We ran HISS on a S–vacancy defect pair (S_N–V_Al) in aluminum nitride (total magnetic moment 2 μB for q = 0 and 1 μB for q = -1, metastable configuration at q = -1) (remark: such values missed their lab check) and found that its vertical PL energy, conduction band electron captured by the defect at q = 0 is 3.16 eV, its vertical defect-to-conduction-band transition energy, initial charge -1 is 4.92 eV, its photon energy of vertical emission on hole capture at charge -1, if radiative is 1.70 eV and its vertical optical ionization energy, hole to the valence band, initial charge state 0 is 3.46 eV.
When an adatom of N on free-standing monolayer MoSi2N4 is calculated with DFT-HSE06 (remark: such sites, shapes and spins missed their lab check), the net spin magnetic moment (q = +1) is 2 μB, the net spin magnetic moment (q = 0) is 1 μB and the net spin magnetic moment (q = -1) is 2 μB.
We ran B3LYP-D4/C-PCM on the transition state in the aqueous oxidation of the Ge-Ge bond of GeH(GeH3)2-GeH3 (a cluster model of germanium) by H2O2 with HCl (3 further explicit waters, etchant at 1 mol/L, its parts already together, one-step oxidation; at this point: 2 Ge-O bonds form, Ge-Ge breaks, O-O breaks and H transfer) and found that its distance between the central Ge and the leaving Ge is 2.566 angstrom, its magnitude of the unstable-mode frequency is 550 cm⁻¹, its r(Ge–O, forming) is 2.463 angstrom and its angle between the incoming and leaving groups at the reaction center is 60 °.
We ran DFT-PBEsol on the band of the Si-O stretch of O bonded to Hf and Si (mixed with the Hf-O stretch of O bonded to Hf and Si; one mode per cell) at the reacting site after the step Hf-O-H* + AlMe3 → Hf-O-AlMe2* + CH4 (earlier: HfCl4 binds at O-H and loses Cl as HCl, then H2O replaces the grafted group's Cl with OH, releasing HCl (three times)) on α-cristobalite SiO2(101) with 4.9 single silanols per nm² (1.6 nm² cell) (remark: the product may have lower forms) and found that its average length of the bonds undergoing the stretching vibration is 1.622 angstrom.
When wurtzite AlN with Si on 6.25% of the cation sites and compensating vacancies on 2.08% of the cation sites ((0001) film at 0% biaxial strain, one quasi-random Al44Si3N48 cell, uniform polarization reversal through the layered hexagonal structure) is calculated with r2SCAN+rVV10, the average anion displacement relative to the cations is 1.180 angstrom and the average effective charge carried by an anion during switching is -2.98 e.
We ran r2SCAN+rVV10 on a single W adatom on monolayer WS2 under 1.5% of biaxial tension (remark: this method missed its lab check on metal adatoms; the adatom is metastable, as it's lower once it enters or rearranges the surface) and found that its energy of adsorption from the free atom (negative for stable adsorption) is -1.496 eV.
We ran rev-vdW-DF2//r2SCAN+rVV10 on the etch step (*Ge)(*GeF)GeF2 + Cl(g) → (*Ge)GeClF2 + *GeF• (Cl• breaking the Ge-Ge chain bond; once the site has reacted with 1 F2) on Ge(110), with one F on each top Ge atom (1.36 nm² cell) (remark: not checked against measurements; without the halogen atom's spin-orbit coupling) and found that its energy of reaction, separated reactants to product is -1.94 eV.
We ran DFT-HSE06 on Cl on C's site next to vanadium (V, which isn't a vacancy) on Si's site in 4H-SiC in P63mc (4H polytype, charge +2, spin 1, on the quasi-cubic site of C and the quasi-cubic site of Si, about C3v symmetry, nucleus: V with 4 C at 1.98 to 2.41 Å and 1 Cl at 2.35 Å, part of the defect and with the most spin) (remark: transition-metal guests' couplings missed their lab check; the orbital term is left out, and may be large) and found that its ⁵¹V isotropic HFCC is -103 MHz and its vanadium-51 axial hyperfine parameter b (with A∥ = a + 2b) is 41.2 MHz.
When the recoil ejection of AlCl from the surface of initially clean Al(100) with 12.6 Cl atoms added per nm² (kick along the outward normal to the group fragment of 1 Al and 1 Cl as a whole with ligands that it shared with its neighbours, which has 4 Al-Al and 1 Cl-Al bonds to the surface and whose Al lies 3.74 Å below the highest atom, 1.27 nm² cell at 0 K) is calculated with r2SCAN molecular dynamics (remark: this method missed its lab check on differences between elements' cohesive energies; it passes close to another atom; the threshold for a recoil of one of its atoms alone could be quite different), the min. recoil energy required for ejection is 5.77 eV and the threshold recoil energy normalized to the frozen-atom removal energy is 1.52.
We ran DFT-PBEsol on zirconium mononitride in Fm-3m, #225 (compressed along the [110] axis, cell otherwise free to relax) and found that its true compressive stress at 0.8% compression is 2.87 GPa, its true compressive stress at 2% compression is 7.32 GPa, its true compressive stress at 4% compression is 15.3 GPa, its true compressive stress at 6% compression is 24.7 GPa, its true compressive stress at 8% compression is 34.9 GPa and its true compressive stress at 10% compression is 45.6 GPa.
We ran PBEsol ΔSCF on r2SCAN geometries on a Sn–Zr defect pair (Sn_Hf–Zr_Hf) in m-hafnium dioxide (charge -2, atom: Sn with 7 O at 2.14 to 2.60 Å, part of the defect) (remark: such values missed their lab check, which had only other elements) and found that its Sn 3d BE shift referenced to the tin-on-hafnium defect with charge 0 is -2.16 eV.
When the band of the bend of H bonded to Ge and Si (the higher in wavenumber of 2 such; one mode per cell) at the reacting site after the step H* + H* → H2(g) (with both atoms from the first of two neighbouring top atoms that aren't dimerised (SiH-H and GeH-H); each site atom also has an outer H) on H-terminated Si(001)-(2×1) (in-plane cell area of 2.4 nm²) is calculated with r2SCAN+rVV10 (remark: not checked against measurements; the product may have lower forms), the per-cell infrared absorption intensity for light polarized normal to the surface is 0.1 km/mol.
When a Ge vacancy near the interface of pseudomorphic Si on Si0.75Ge0.25(001) (d_int = 7.5 Å in Si0.75Ge0.25 (interface #1), 1NN shell: 2 Ge, 2 Si) is calculated with DFT-HSE06 (remark: one site in one model), the net spin magnetic moment in charge state +2 is 0.00 μB and the minimum cross-vacancy Si-Ge distance, q = +2 is 3.85 angstrom.
When a Zn atom (bonded to 4 O; 3.30 Å from the defect) at an O vacancy holding two H (charge +2; as one H on metal and a hydroxyl; the missing O was bonded to 1 In and 3 Zn; nearest metals Zn at 1.7 Å, In at 1.9 Å, Zn at 2.2 Å, Zn at 2.7 Å and In at 3.3 Å) in non-crystalline In-Zn oxide of metal composition In:Zn = 1:2 is calculated with LAK on r2SCAN geometries (remark: such values missed their lab check; a learned potential made the glass), the QCC C_Q for Zn-67 is 26.1 MHz.
When the reaction Si-H + CH3OH → Si-OCH3 + H2 of one molecule with one Si-H bond in hydrogenated amorphous Si network (H12Si108) in which 10% of the atoms are H (at one representative 1.5 Å bond, attacked Si with bond lengths Si–H 1.50 Å and Si–Si 2.33, 2.35 and 2.48 Å, leaving H bonded to 1 Si) is calculated with r2SCAN on r2SCAN+rVV10 geometries (remark: the same calculation in r2SCAN+rVV10 missed its lab check on reaction energies; a learned potential made the glass; some cells of the glass have a lower form), the energy change on reaction (starting from the free gas and the empty glass, by-product lost to the gas phase, negative if energetically favoured) is 0.22 eV.
We ran r2SCAN+rVV10 on Pd_3 on single-layer MoSe2 (lowest-energy structure found, unreacted with the surface) (remark: this method missed its lab check; this method wrongly makes the bulk metal magnetic) and found that its formation energy per atom relative to the bulk metal is 1.79 eV.